Computed values

InP, Si-on-In substitution complexed with an In-site vacancy, charge -2, atom: P with 1 Si at 2.23 Å and 2 In at 2.58 Å, 2.2 Å from the defect; r2SCAN; Bader charge of P (ground state) -0.92 e; change in the Bader charge of P (from the perfect crystal) -0.10 e